* CsLiIn2Br8 [R32]: r²SCAN+rVV10 formation energy -1.27 eV per atom
* ScTiIr2 [P4/mmm, tetragonal]: r²SCAN density of states at the Fermi level with spin-orbit coupling 0.85 per eV per atom, atomization energy per atom with SOC 6.31 eV per atom